Calculated properties

| formula | symmetry | case | functional | computed electronic band gap [eV] |
|---|---|---|---|---|
| ordered AgBiS1.5Se0.5 | C2, monoclinic | with the lattice vectors of Ag2Tl2S3Se | HSE | 1.03 |